Within DFT (PBEsol), MgGa2Se4 [Cmcm] is found to have a density of states within about 0.4 eV of the Fermi energy of 0.304 states/eV per atom, a modulus of rigidity (Hill average) of 20.98 GPa, a modulus of elasticity (Hill average) of 57.18 GPa, a Hill-averaged Poisson ratio of 0.363, a v_L (polycrystal) of 4.180 km/s and a transverse elastic wave velocity in the polycrystal of 1.940 km/s.